DFT results

formula	symmetry	functional	magnetization M [Bohr magnetons per atom]
CaB2O3F2	C2	r²SCAN	0.0